Simulation summary

PBEsol ΔSCF on r²SCAN+rVV10 geometries gives a surface Hf atom (bonded to 6 O, and to F of the adsorbate; 1.3 Å below the adsorbate-free surface's top heavy atom; one of 4 alike) beside the adsorbed product of the step WF6 → WF5* + F* on bare monoclinic HfO2(-111) (coverage 0.76 per nm²) (remark: its lab check passed, but had no case like this; its calibration, in a metal, may not carry over; the product may have lower forms; less sure for a transition metal in a compound) an E_B(Hf 4f7/2) (adsorbate-free surface E_vac = 0, calibrated to one experimental line) of 21.41 eV.